First-principles data

PBEsol predicts that a 2D slab of PtSe<sub>4</sub>V has an average distance from each atom to its closest neighbor of 2.496 Å, a thickness between the outermost atoms of 2.924 Å, a cell length a of 3.486 Å, a lattice constant b of 6.152 Å and a mean bond length between the V site and its 6 nearest neighbours of 2.499 Å.
PBEsol predicts that Co3Pt2Cu3Al8 (Pmm2) (+2.4% biaxial strain in the (001) plane) has a cell length a of 2.979 Å, a lattice constant b of 6.053 Å, a cell length c of 11.40 Å, a D<sub>calc</sub> of 7.865 g cm⁻³, an average distance from each atom to its closest neighbor of 2.526 Å and a d<sub>min</sub>(Pt–first shell) of 2.605 Å.
PBE+D3(BJ) gives wurtzite AsGa (+3% biaxial strain parallel to (0001)) a calculated E<sub>g</sub> of 0.00 eV. When unstrained AsGa (zincblende, F-43m) is measured, the band gap is 1.43 eV.
rev-vdW-DF2 gives ZnB4Sn (Pmmm) (at 4 GPa) a mean density of states in a window of roughly ±0.2 eV centred on E<sub>F</sub> of 0.237 states/eV per atom.
PBE gives Sr2HfSnO6 (P4/mmm) a volume of 14.0 Å³/atom.
AM05 predicts that rorisite (CaFCl) (P4/nmm) (+2.4% biaxial strain in the (100) plane) has a strain-induced change in total energy of 5.598 meV atom⁻¹ and an avg. in-plane stress (+ = tension) of 2.098 GPa.
PET-OMat-S (machine-learned potential) predicts that Sn (Imma) has a relative energy vs. the Pm-3m polymorph of -46.22 meV atom⁻¹.
GLLB-SC predicts that rock-salt SeSr (+1% biaxial strain parallel to (001)) (remark: doubtful) has a m<sub>e</sub>* of 0.41 mₑ.
PBEsol predicts that monoclinic PtSi<sub>4</sub>Ti<sub>3</sub> (Pm) (+2% biaxial strain parallel to (001)) has a mean density of states in a window of roughly ±0.2 eV centred on E<sub>F</sub> of 0.682 states/eV per atom, a strain-induced change in total energy of 6.410 meV atom⁻¹ and an avg. in-plane stress (+ = tension) of 3.464 GPa.
PBEsol gives Ni2Cu2N (P4/mmm) (+1.6% uniaxial strain along [110], other dimensions held) a maximum atom-resolved spin moment of 0.240 μB, a strain-induced change in total energy of 2.217 meV atom⁻¹ and a uniaxial tensile stress (negative in compression) of 4.109 GPa.
PBE gives pyrite-type PtP2 (Pa-3) a formation energy per atom of -0.72 eV per atom.
PBEsol predicts that monoclinic C<sub>5</sub>Ge<sub>3</sub>Si<sub>7</sub>Sn (Pm) (ε<sub>biax</sub> = +1.5% in the (010) plane, all other strains zero) has an average distance from each atom to its closest neighbor of 2.024 Å, a d<sub>min</sub>(Ge–first shell) of 2.292 Å and a distance from germanium to the furthest atom in its first coordination sphere of 2.637 Å.
SevenNet-0 (machine-learned potential) gives InC (P63mc) (on the lattice of InN) a minimum optical phonon frequency ω<sub>min</sub> at the Γ point (imaginary modes negative) of 45.49 cm^-1.
PBEsol predicts that fcc Li has a mean density of states in a window of roughly ±0.2 eV centred on E<sub>F</sub> of 0.498 states/eV per atom, a ⟨v<sub>F</sub>⟩ of 7.954 10⁵ m/s, an isotropic shear modulus μ (Hill approximation) of 5.61 GPa, a VRH Young's modulus of 14.82 GPa, a C11 of 16.25 GPa and a C12 of 12.57 GPa. When Li (Im-3m) is measured, the shear modulus is 4.22 GPa. When Li (bcc, Im-3m) is measured, the Young's modulus is 11.5 GPa.
LDA predicts that tetragonal CdS<sub>2</sub>Sn (P4/nmm) (at 2 GPa) has a mean density of states in a window of roughly ±0.2 eV centred on E<sub>F</sub> of 0.177 states/eV per atom.
PBEsol predicts that CdGa2GeN4 (I-4) (-0.75% biaxial strain in the (001) plane) has a m<sub>e</sub>* of 0.13 mₑ.
PBE predicts that β-Li<sub>3</sub>Sb (-1.2% biaxial strain parallel to (111)) has a m<sub>e</sub>* of 0.37 mₑ.
PBEsol gives trigonal C<sub>2</sub>SiZr (P3m1) (+0.8% biaxial strain parallel to (0001)) a volume of 13.3 Å³/atom.
PBE gives rhombohedral BrClCuNa (R3m) a m<sub>e</sub>* of 0.27 mₑ.
PET-OMat-S (machine-learned potential) gives trigonal C<sub>5</sub>Ge (P3m1) (-1.2% biaxial strain parallel to (0001)) a volume of 7.6 Å³/atom.
PBEsol0 gives K2RbBiBr6 (Fm-3m) a calculated E<sub>g</sub> of 4.89 eV.
PET-OMat-S (machine-learned potential) gives orthorhombic ordered YRuGe<sub>0.5</sub>Si<sub>0.5</sub> (Pmn2<sub>1</sub>) a minimum optical phonon frequency ω<sub>min</sub> at the Γ point (imaginary modes negative) of 105.3 cm^-1.
SevenNet-0 (machine-learned potential) gives hexagonal AgNb (P-6m2) a volume of 18.0 Å³/atom.
RPBE predicts that LiNbO3-type MgO<sub>3</sub>Si (+1.2% biaxial strain parallel to (0001)) has a hole effective mass (harmonic mean over directions) of 1.892 mₑ.
GLLB-SC gives monoclinic ordered Ge<sub>2.5</sub>Si<sub>0.5</sub>N<sub>4</sub> (Pm) (uniaxial strain ∥ [010]: +1.5%) a calculated direct band gap of 3.736 eV.
LDA gives rhombohedral AsGaP<sub>2</sub>S<sub>6</sub> (R3) a m<sub>e</sub>* of 0.97 mₑ.
PBEsol gives ScAlB2N4 (P1) (P1 order with 56% unlike pairs) (remark: doubtful: the cells may differ in a second way, such as a distortion that only some of them made, so their differences needn't come from the stated change) an E − E(Pm ordering) of -224.8 meV atom⁻¹.
PBE gives tetragonal SbSn (P4/mmm) (uniaxial strain ∥ [110]: +0.75%) a mean density of states in a window of roughly ±0.2 eV centred on E<sub>F</sub> of 0.569 states/eV per atom, a strain-induced change in total energy of 0.129 meV atom⁻¹ and a uniaxial tensile stress (negative in compression) of 0.148 GPa.
PBEsol gives KH2PO3Te (Cm) a volume of 16.3 Å³/atom.
PBE gives Hf3TiO8 (I-42m) (+2.4% uniaxial strain along [110]) (remark: doubtful) a m<sub>e</sub>* of 2.73 mₑ.
PBEsol predicts that monoclinic La<sub>2</sub>MnO<sub>6</sub>Sn (C2/m) (uniaxial strain ∥ [100]: -1%) has a cell length a of 9.877 Å, a lattice constant b of 5.687 Å, a cell length c of 5.728 Å, a D<sub>calc</sub> of 6.875 g cm⁻³, an average distance from each atom to its closest neighbor of 2.126 Å and a d<sub>min</sub>(Sn–first shell) of 2.062 Å.
PBEsol predicts that Pt2Mo-type MoNi<sub>2</sub> (ε<sub>biax</sub> = +2% in the (001) plane, all other strains zero) has a calculated E<sub>g</sub> of 0.00 eV.